* anatase titanium dioxide (I4_1/amd), substitutional cobalt on the titanium site (CoTi), total magnetization (μB): 3 for q = +2, 2 for q = +1, metastable minimum for q = +2: DFT-HSE06 (remark: the same atoms are lower as another defect; such energies were too low in their lab check) photon energy of vertical emission on electron capture at charge +2, if radiative 2.02 eV
* wurtzite AlN (P63mc), Pd on Al's site, net spin 1 μB at charge +2 and 2 μB at charge +1: HISS (remark: such values missed their lab check) photon energy of vertical emission on electron capture at charge +2, if radiative 5.54 eV, vertical hole photoionization energy of the defect in charge state +2 1.08 eV
* bixbyite indium oxide, pair made of an indium vacancy and substitutional magnesium on the indium site (VIn–MgIn), 6-fold O-coordinated In site (mean distance 2.18 Å) and 6-fold O-coordinated In site (mean distance 2.19 Å), total magnetic moment 3 μB for q = +1 and 2 μB for q = 0: DD-r2SCAN (remark: the same atoms are lower as another defect; the host also self-traps holes; such values missed their lab check) vertical emission energy for radiative capture of a hole by the defect in charge state 0 0.35 eV, vertical hole photoionization energy of the defect in charge state +1 2.47 eV
* zinc oxide, substitutional arsenic on the oxygen site (AsO), μ_tot(q = +1) = 2 μB, μ_tot(q = 0) = 1 μB: HISS (remark: such values missed their lab check) photon energy of vertical emission on electron capture at charge +1, if radiative 0.88 eV, vertical photoionisation energy for electron release from charge state 0 2.38 eV, vertical emission energy for radiative capture of a hole by the defect in charge state 0 1.08 eV, vertical hole photoionization energy of the defect in charge state +1 2.59 eV
* zinc-blende SiGe (F-43m), P on Ge's site next to a vacancy of Ge, an ordered alloy, net spin 0 μB at charge +1 and 1 μB at charge 0, in a metastable form at charge 0: DD-r2SCAN (remark: the same atoms are lower as another defect; such values missed their lab check) photon energy of vertical emission on electron capture at charge +1, if radiative 0.83 eV, vertical hole photoionization energy of the defect in charge state +1 0.27 eV
* HZO (Pc), substitutional titanium on the hafnium site (TiHf), μ_tot(q = +2) = 2 μB, μ_tot(q = +1) = 1 μB: DFT-r2SCAN (remark: the same atoms are lower as another defect; one charge would lose its carrier to a band; such energies were too low in their lab check) photon energy of vertical emission on electron capture at charge +2, if radiative 3.73 eV
* c-boron arsenide, substitutional manganese on the boron site (MnB), μ_tot(q = +1) = 3 μB, μ_tot(q = 0) = 4 μB: DFT-r2SCAN (remark: may be a broken-symmetry spin state; such energies were too low in their lab check) photon energy of vertical emission on electron capture at charge +1, if radiative 1.27 eV, vertical hole photoionization energy of the defect in charge state +1 0.10 eV
* zincblende zinc sulfide (F-43m), zinc vacancy (VZn), μ_tot(q = -1) = 1 μB, μ_tot(q = -2) = 0 μB: HISS (remark: one charge is never the lowest (negative U); such values missed their lab check) photon energy of vertical emission on electron capture at charge -1, if radiative 2.21 eV, vertical photoionisation energy for electron release from charge state -2 3.23 eV, vertical emission energy for radiative capture of a hole by the defect in charge state -2 0.70 eV, vertical hole photoionization energy of the defect in charge state -1 1.71 eV
* monoclinic HfO2 (P21/c), Mg on Hf's site next to Ti on Hf's site, net spin 0 μB at charge 0 and 1 μB at charge -1, in a metastable form at charge 0: HISS (remark: may be a broken-symmetry spin state; one charge is never the lowest (negative U); such values missed their lab check) photon energy of vertical emission on electron capture at charge 0, if radiative 4.03 eV
* diamond cubic Si (Fd-3m), C on Si's site next to Pt on Si's site, net spin 0 μB at charge 0 and 1 μB at charge -1: DD-r2SCAN (remark: such values missed their lab check) photon energy of vertical emission on electron capture at charge 0, if radiative 0.13 eV, vertical photoionisation energy for electron release from charge state -1 0.34 eV, vertical emission energy for radiative capture of a hole by the defect in charge state -1 0.81 eV, vertical hole photoionization energy of the defect in charge state 0 1.02 eV
* beta-gallium oxide (C2/m), pair made of an oxygen vacancy and substitutional aluminum on the gallium site (VO–AlGa), CN(O site) = 3 Ga at 1.91 Å on average, CN(Ga site) = 6 O at 2.00 Å on average, total moment 0 μ_B in the +2 charge state and 1 μ_B in the +1 charge state, using the metastable structure of the +2 charge state: DFT-HSE06 (remark: one charge is never the lowest (negative U); the pair isn't bound at some charges; the host also self-traps holes; such energies were too low in their lab check) vertical emission energy for radiative capture of a hole by the defect in charge state +1 1.32 eV
* hexagonal lanthanum oxide, substitutional nitrogen on the oxygen site (NO), total magnetization (μB): 1 for q = +6, 0 for q = +5, metastable minimum for q = +5: DFT-HSE06 (remark: it has rearranged away from the named sites; one charge is never the lowest (negative U); an unsure charge correction; such energies were too low in their lab check) photon energy of vertical emission on electron capture at charge +6, if radiative 2.85 eV
* gallium nitride, pair made of a nitrogen vacancy and substitutional arsenic on the nitrogen site (VN–AsN), total magnetization (μB): 0 for q = +3, 1 for q = +2, metastable minimum for q = +2: HISS (remark: one charge is never the lowest (negative U); such values missed their lab check) photon energy of vertical emission on electron capture at charge +3, if radiative 2.09 eV, vertical photoionisation energy for electron release from charge state +2 3.96 eV, vertical emission energy for radiative capture of a hole by the defect in charge state +2 0.09 eV, vertical hole photoionization energy of the defect in charge state +3 1.97 eV
* beta-Si3N4 (P63/m), O on N's site next to a vacancy of N, on the N site with 3 Si neighbours at a mean 1.73 Å and the N site with 3 Si neighbours at a mean 1.74 Å, net spin 0 μB at charge +2 and 1 μB at charge +1, in a metastable form at charge +1: DFT-HSE06 (remark: one charge is never the lowest (negative U); the pair isn't bound at some charges; such energies were too low in their lab check) photon energy of vertical emission on electron capture at charge +2, if radiative 1.76 eV, vertical photoionisation energy for electron release from charge state +1 3.59 eV, vertical emission energy for radiative capture of a hole by the defect in charge state +1 2.18 eV, vertical hole photoionization energy of the defect in charge state +2 4.01 eV
* α-quartz SiO2 (P3221), S on O's site next to Zr on Si's site, net spin 0 μB at charge +2 and 1 μB at charge +1, in a metastable form at charge +2: DD-r2SCAN (remark: it has rearranged away from the named sites; a lower electronic state was found; such values missed their lab check) photon energy of vertical emission on electron capture at charge +2, if radiative 4.36 eV, vertical hole photoionization energy of the defect in charge state +2 6.22 eV
* zinc-blende CdTe (F-43m), Mo on Cd's site, net spin 2 μB at charge +2 and 3 μB at charge +1: DFT-HSE06 (remark: such energies were too low in their lab check) photon energy of vertical emission on electron capture at charge +2, if radiative 0.72 eV, vertical photoionisation energy for electron release from charge state +1 1.45 eV, vertical emission energy for radiative capture of a hole by the defect in charge state +1 0.07 eV, vertical hole photoionization energy of the defect in charge state +2 0.79 eV